{"compound": "TbTmMgS₄", "space_group": "Imma, no. 74", "method": "r²SCAN", "density-of-states mass of conduction electrons [m₀]": 0.45, "conduction band effective density of states Nc at 300 K [cm⁻³]": 7.6e+18, "energy separation between the two lowest conduction bands [eV]": 0.41, "hole effective mass mh* [m₀]": 1.2, "hole DOS mass mdh [m₀]": 2.7, "valence band effective density of states Nv at 300 K [cm⁻³]": 1.1e+20}
{"compound": "K₂SnAs₂Se₆", "space_group": "P-3, no. 147", "method": "r²SCAN+rVV10", "density-of-states mass of conduction electrons [m₀]": 0.48, "conduction band effective density of states Nc at 300 K [cm⁻³]": 8.5e+18, "energy separation between the two lowest conduction bands [eV]": 1.31, "hole effective mass mh* [m₀]": 1.5, "hole DOS mass mdh [m₀]": 6.1, "valence band effective density of states Nv at 300 K [cm⁻³]": 3.8e+20}
{"compound": "RbK₅Br₆", "space_group": "C2/m, no. 12", "method": "r²SCAN+rVV10", "density-of-states mass of conduction electrons [m₀]": 0.38, "conduction band effective density of states Nc at 300 K [cm⁻³]": 5.9e+18, "energy separation between the two lowest conduction bands [eV]": 1.86, "hole effective mass mh* [m₀]": 3.1, "hole DOS mass mdh [m₀]": 5.3, "valence band effective density of states Nv at 300 K [cm⁻³]": 3.1e+20}
{"compound": "La6MoO12", "space_group": "R-3", "method": "r²SCAN", "density-of-states mass of conduction electrons [m₀]": 16, "conduction band effective density of states Nc at 300 K [cm⁻³]": 1.6e+21, "energy separation between the two lowest conduction bands [eV]": 0.03, "hole effective mass mh* [m₀]": 5.5, "hole DOS mass mdh [m₀]": 15, "valence band effective density of states Nv at 300 K [cm⁻³]": 1.4e+21}
{"compound": "BaPdF₅", "space_group": "C2/c, no. 15", "method": "r²SCAN", "density-of-states mass of conduction electrons [m₀]": 4.7, "conduction band effective density of states Nc at 300 K [cm⁻³]": 2.5e+20, "gap to the next-higher conduction band in the same spin channel [eV]": 0.47, "hole effective mass mh* [m₀]": 0.66, "hole DOS mass mdh [m₀]": 6.9, "valence band effective density of states Nv at 300 K [cm⁻³]": 4.6e+20}
{"compound": "NaPuMo₂O₈", "space_group": "I-4, no. 82", "method": "r²SCAN", "density-of-states mass of conduction electrons [m₀]": 6.8, "conduction band effective density of states Nc at 300 K [cm⁻³]": 4.5e+20, "gap to the next-higher conduction band in the same spin channel [eV]": 0.03, "energy of the opposite-spin conduction band minimum above the CBM [eV]": 0.29, "hole effective mass mh* [m₀]": 29, "hole DOS mass mdh [m₀]": 15}
{"compound": "K4Cr2O7", "space_group": "C2", "method": "r²SCAN+U", "density-of-states mass of conduction electrons [m₀]": 15, "conduction band effective density of states Nc at 300 K [cm⁻³]": 1.5e+21, "gap to the next-higher conduction band in the same spin channel [eV]": 0.00, "energy of the opposite-spin conduction band minimum above the CBM [eV]": 0.81, "hole effective mass mh* [m₀]": 7.1, "hole DOS mass mdh [m₀]": 4.2}
{"compound": "Cs₃TlO₃", "space_group": "C2/m, no. 12", "method": "r²SCAN+rVV10", "density-of-states mass of conduction electrons [m₀]": 0.52, "conduction band effective density of states Nc at 300 K [cm⁻³]": 9.3e+18, "energy separation between the two lowest conduction bands [eV]": 1.33, "hole effective mass mh* [m₀]": 5.5, "hole DOS mass mdh [m₀]": 6.6, "valence band effective density of states Nv at 300 K [cm⁻³]": 4.3e+20}